When Cu$_2$MgBaP$_2$ [P$\bar{3}$m1, trigonal] is calculated with r²SCAN+D3(BJ) (remark: doubtful: it includes the strain energy of another functional's geometry), the enthalpy of formation is -0.71 eV per atom. When Br3F [Cmc21] is calculated with PET-MAD-S 1.6+D3(BJ) (machine-learned potential), the enthalpy of formation is -0.50 eV per atom. We ran HSE06+D3(BJ) on C$_{20}$H$_{10}$F$_8$O$_4$ [P$\bar{1}$, triclinic] (remark: doubtful: it includes the strain energy of another functional's geometry) and found that its enthalpy of formation is -0.52 eV per atom. We ran r²SCAN+D3(BJ) on HfZrPtS6 [P3m1] (remark: doubtful: it includes the strain energy of another functional's geometry) and found that its enthalpy of formation is -1.43 eV per atom.